DFT results

## alpha-ZrSi (No. 62), dilute solid solution of aluminum
r2SCAN meta-GGA results
ΔH_sol(Al on Zr site): 1.48 eV
ΔH_sol(Al on Zr site) at saturation: 1.53 eV
Al_Zr defect relaxation volume ΔV_rel: -3.6 Å^3
solute–vacancy binding energy of Al substituting for Zr: 0.24 eV